First-principles data

compound; system; theory; remark; result
the reaction Ru(acac)(CO)2* → Ru(CO)2* + acac* on Ru(10-15); acac: acetylacetonate; harmonic transition-state theory on rev-vdW-DF2; "this method missed its lab check on barriers; the barrier may be far too high, as the path may not begin at the reactant's lowest pose; DFT didn't follow the whole path"; "log10 k_fwd (s⁻¹) at 200 °C 4.5; log10 k_fwd (s⁻¹) at 300 °C 6.0; log10 k_fwd (s⁻¹) at 400 °C 7.1; log10 of the reverse rate constant in s⁻¹ at 300 °C, per site at unit coverages 1.6"
bond-breaking step that turns adsorbed AlH2F into adsorbed AlHF plus hydrogen adatom on Al/Rh-terminated RhAl(110); -; harmonic transition-state theory on rev-vdW-DF2; this method missed its lab check on barriers; "log10 k_fwd (s⁻¹) at 200 °C 12.9; log10 k_fwd (s⁻¹) at 300 °C 12.9; log10 k_fwd (s⁻¹) at 400 °C 13.0; log10 of the reactive uptake coefficient per gas-surface collision at T = 300 °C 0.0"
surface reaction CH3_ads → CH2_ads + H_ads on single-crystal Ir(211); -; harmonic transition-state theory on rev-vdW-DF2; this method missed its lab check on barriers; "log10 k_fwd (s⁻¹) at 200 °C 12.1; log10 k_fwd (s⁻¹) at 300 °C 12.3; log10 k_fwd (s⁻¹) at 400 °C 12.5; log10 of the reverse rate constant in s⁻¹ at 300 °C, per site at unit coverages 7.8"
the reaction cyclo[C(CH2CH3)(SiCl)CHCHCHCH]* → (EtCp)* + SiCl* on Ni/Si-terminated NiSi(111); -; harmonic transition-state theory on optB88-vdW//rev-vdW-DF2; "the same calculation in rev-vdW-DF2 missed its lab check on barriers; the surface itself rearranges"; "log10 k_fwd (s⁻¹) at 200 °C 6.6; log10 k_fwd (s⁻¹) at 300 °C 7.8; log10 k_fwd (s⁻¹) at 400 °C 8.7"
H atom transfer from adsorbed W(OH)F4 to the Si-terminated (112) surface of tetragonal WSi2, leaving WOF4*; -; harmonic transition-state theory on r2SCAN+rVV10//rev-vdW-DF2; the same calculation in rev-vdW-DF2 missed its lab check on barriers; "log10 k_fwd (s⁻¹) at 200 °C -3.3; log10 k_fwd (s⁻¹) at 300 °C -0.4; log10 k_fwd (s⁻¹) at 400 °C 1.7"
the reaction CH3C(CH3)N* + O* → CH3C(CH2)N* + OH* on Mo(111); -; harmonic transition-state theory on optB88-vdW//rev-vdW-DF2; the same calculation in rev-vdW-DF2 missed its lab check on barriers; "base-10 logarithm of the per-site forward rate constant in s⁻¹ at 200 °C and unit coverages 5.6; base-10 logarithm of the per-site forward rate constant in s⁻¹ at 300 °C and unit coverages 6.9; base-10 logarithm of the per-site forward rate constant in s⁻¹ at 400 °C and unit coverages 7.8; log10 of the reverse rate constant in s⁻¹ at 300 °C, per site at unit coverages 8.1"
surface reaction BH2N(C(CH3)(NCH3))(CH3)(ads) → BHN(C(CH3)(NCH3))(CH3)(ads) + H(ads) on Co(0001); -; harmonic transition-state theory on r2SCAN+rVV10//rev-vdW-DF2; the same calculation in rev-vdW-DF2 missed its lab check on barriers; "log10 k_fwd (s⁻¹) at 200 °C 8.9; log10 k_fwd (s⁻¹) at 300 °C 9.7; log10 k_fwd (s⁻¹) at 400 °C 10.2; log10 of the reverse rate constant in s⁻¹ at 300 °C, per site at unit coverages 12.6; log10 of the reactive uptake coefficient per gas-surface collision at T = 300 °C 0.0"
the reaction Al(N(CH3)2)(CH3O)* → Al(N(CH3)2)* + CH3O* on Al-terminated Al3Ta(110); -; harmonic transition-state theory on RPBE//rev-vdW-DF2; -; "log10 k_fwd (s⁻¹) at 200 °C 5.1; log10 k_fwd (s⁻¹) at 300 °C 6.4; log10 k_fwd (s⁻¹) at 400 °C 7.2; log10 of the reverse rate constant in s⁻¹ at 300 °C, per site at unit coverages 11.4"
splitting of chemisorbed CH3CHCHC into adsorbed CH2CHCHC and a hydrogen adatom on Al-terminated θ-CuAl2(001); -; harmonic transition-state theory on RPBE//rev-vdW-DF2; -; "log10 k_fwd (s⁻¹) at 200 °C 1.8; log10 k_fwd (s⁻¹) at 300 °C 3.8; log10 k_fwd (s⁻¹) at 400 °C 5.2; log10 of the reverse rate constant in s⁻¹ at 300 °C, per site at unit coverages 5.6"
reaction CH3NC(a) → CH2NC(a) + H(a) on δ-Ni2Si(100), Ni termination, b < a < c axis convention; -; harmonic transition-state theory on r2SCAN+rVV10//rev-vdW-DF2; the same calculation in rev-vdW-DF2 missed its lab check on barriers; "log10 k_fwd (s⁻¹) at 200 °C 3.1; log10 k_fwd (s⁻¹) at 300 °C 4.7; log10 k_fwd (s⁻¹) at 400 °C 5.9; log10 of the reverse rate constant in s⁻¹ at 300 °C, per site at unit coverages 9.2"
reaction Ni(CH3N(CH3)CH2C(CH3)O)(dmap)* → Ni(dmap)* + CH3N(CH3)CH2C(CH3)O* on Ni(111); dmap: 1-dimethylamino-2-propoxide; harmonic transition-state theory on RPBE//rev-vdW-DF2; no saddle was found on the path; "log10 k_fwd (s⁻¹) at 200 °C 11.6; log10 k_fwd (s⁻¹) at 300 °C 12.1; log10 k_fwd (s⁻¹) at 400 °C 12.4; log10 of the reverse rate constant in s⁻¹ at 300 °C, per site at unit coverages 6.6"
reaction Ni(iPr-amd)2* → Ni(CH3CH(CH2)NC(CH3)NCH(CH3)CH3)(iPr-amd)* + H* on Al/Ni-terminated NiAl(110) precovered with 21.9 Ni per nm²; 1.64 nm² cell, iPr-amd: N,N'-diisopropylacetamidinate; harmonic transition-state theory on r2SCAN+rVV10//rev-vdW-DF2; "the same calculation in rev-vdW-DF2 missed its lab check on clean surfaces' barriers; may include the slab's own magnetism; the barrier may be far too high, as the path may not begin at the reactant's lowest pose; may be too fast, as any rise to the separated fragments isn't counted"; "log10 k_fwd (s⁻¹) at 200 °C 4.6; log10 k_fwd (s⁻¹) at 300 °C 5.9; log10 k_fwd (s⁻¹) at 400 °C 6.8"
dissociation of adsorbed COOH into adsorbed CO2 and an adsorbed H atom on Al-terminated γ-TiAl(110); -; harmonic transition-state theory on RPBE//rev-vdW-DF2; -; "log10 k_fwd (s⁻¹) at 200 °C 6.0; log10 k_fwd (s⁻¹) at 300 °C 7.3; log10 k_fwd (s⁻¹) at 400 °C 8.1; log10 of the reverse rate constant in s⁻¹ at 300 °C, per site at unit coverages -1.9"
reaction MoCp2* → Mo(Cp)* + (Cp)* on Mo/N-terminated β-Mo2N(001); -; harmonic transition-state theory on r2SCAN+rVV10//rev-vdW-DF2; the same calculation in rev-vdW-DF2 missed its lab check on barriers; "log10 k_fwd (s⁻¹) at 200 °C 8.2; log10 k_fwd (s⁻¹) at 300 °C 9.3; log10 k_fwd (s⁻¹) at 400 °C 10.1; log10 of the reverse rate constant in s⁻¹ at 300 °C, per site at unit coverages 9.0"
the reaction Rh(cyclo[CCHCHCHCH])* → Rh* + cyclo[CCHCHCHCH]* on Rh(211); -; harmonic transition-state theory on rev-vdW-DF2; this method missed its lab check on barriers; "log10 k_fwd (s⁻¹) at 200 °C 2.8; log10 k_fwd (s⁻¹) at 300 °C 4.6; log10 k_fwd (s⁻¹) at 400 °C 5.9; log10 of the reverse rate constant in s⁻¹ at 300 °C, per site at unit coverages 4.9"
the reaction CH3O* → HCHO* + H* on Si-terminated hexagonal MoSi2(10-11); -; harmonic transition-state theory on RPBE//rev-vdW-DF2; the surface itself rearranges; "log10 k_fwd (s⁻¹) at 200 °C -3.2; log10 k_fwd (s⁻¹) at 300 °C -0.5; log10 k_fwd (s⁻¹) at 400 °C 1.5; log10 of the reverse rate constant in s⁻¹ at 300 °C, per site at unit coverages -0.1"
cleavage of adsorbed SiHI3 into adsorbed SiHI2 and one I adatom on the Si-terminated (021) face of TiSi2 in the C49 structure (lattice constants ordered a < c < b); -; harmonic transition-state theory on rev-vdW-DF2; "this method missed its lab check on barriers; the saddle is mainly another motion than the bond's breaking"; "log10 k_fwd (s⁻¹) at 200 °C 11.2; log10 k_fwd (s⁻¹) at 300 °C 11.4; log10 k_fwd (s⁻¹) at 400 °C 11.6; log10 of the reactive uptake coefficient per gas-surface collision at T = 300 °C -0.5"
dissociation of SiCl2OC(CH3)(CHC(CH3)(O))* into acac* and SiCl2* on Si-terminated NiSi2(111); acac: acetylacetonate; harmonic transition-state theory on r2SCAN+rVV10//rev-vdW-DF2; the same calculation in rev-vdW-DF2 missed its lab check on barriers; "log10 k_fwd (s⁻¹) at 200 °C -4.3; log10 k_fwd (s⁻¹) at 300 °C -1.0; log10 k_fwd (s⁻¹) at 400 °C 1.3; log10 of the reverse rate constant in s⁻¹ at 300 °C, per site at unit coverages 6.5"